orthorhombic LaMgGa₂ in Pnma, No. 62
functional: r2SCAN
states at the Fermi level: 0.42 per eV per atom

rhombohedral YNb₂Fe₉ in R-3m, No. 166
functional: r2SCAN
states at the Fermi level: 0.59 per eV per atom

tetragonal Ti₈ON₄ in P-4m2, No. 115
functional: r2SCAN
states at the Fermi level: 0.60 per eV per atom

ZrRu6Ga5 in Cmmm
functional: r2SCAN
states at the Fermi level: 0.78 per eV per atom

orthorhombic Sr₃In₉Al₂ in Immm, No. 71
functional: r2SCAN
states at the Fermi level: 0.36 per eV per atom

tetragonal Fe₂Co in P4/mmm, No. 123
functional: r2SCAN
states at the Fermi level: 0.38 per eV per atom

hexagonal GdYO₂ in P6₃/mmc, No. 194
functional: r2SCAN
states at the Fermi level: 0.070 per eV per atom

tetragonal Ti₆CuZn in P4/mmm, No. 123
functional: r2SCAN
states at the Fermi level: 1.20 per eV per atom

hexagonal TiFe₆P₄ in P-6m2, No. 187
functional: r2SCAN
states at the Fermi level: 0.24 per eV per atom

orthorhombic La₆Rh₄Ag in Cmcm, No. 63
functional: r2SCAN
states at the Fermi level: 0.56 per eV per atom

orthorhombic Ba₃CuSi₂ in Pnma, No. 62
functional: r2SCAN
states at the Fermi level: 0.57 per eV per atom

tetragonal LaRu₂As₂ in P4/nmm, No. 129
functional: r2SCAN
states at the Fermi level: 0.63 per eV per atom

orthorhombic HfPdAu in Cmmm, No. 65
functional: r2SCAN
states at the Fermi level: 0.25 per eV per atom

tetragonal Ni₃Cu in I4/mmm, No. 139
functional: r2SCAN
states at the Fermi level: 0.85 per eV per atom

tetragonal La₄YAs₅ in I4/m, No. 87
functional: r²SCAN+rVV10
states at the Fermi level: 0.034 per eV per atom

ThCr2Si2-type PrNi₂As₂
functional: r2SCAN
states at the Fermi level: 0.39 per eV per atom